DFT results

In2GeO2 [P-421m] was studied in DFT (r2SCAN), where its magnetic moment equals 0.00 Bohr magnetons per atom. Within r2SCAN+U, monoclinic FeLiP2O7 (201) [C2, monoclinic] is found to have a surface energy per unit area of 0.32 J/m². Within DFT (r2SCAN), Cr3NiSi4 [R3] is found to have a mean atomic volume of 12.0 A^3/atom. Y2FeNi [I41md] was studied in DFT (r2SCAN), where its enthalpy of formation equals -0.11 eV atom⁻¹. thio-LISICON Li4GeS4 (ion: Li, by: vacancy, directions: 1) was studied in a search for hops corrected in HSE06 (with a learned potential, which alone relaxed some or all structures), where its activation energy for lithium migration by the vacancy mechanism along the most favourable path, calculated with HSE06 equals 0.21 eV. Within DFT (r2SCAN), tetragonal AlPtSc2 [P4/mmm, tetragonal] (remark: with spin-orbit coupling) is found to have an E_compound − E_competing phases of 75 meV/atom. monoclinic Ru2P2Se [C2/m, monoclinic] was studied in r2SCAN+rVV10, where its enthalpy of formation equals -0.37 eV atom⁻¹. orthorhombic MgB2C2 [Pnnm, orthorhombic] was studied in hybrid DFT (HSE06), where its computed smallest direct gap equals 2.61 eV.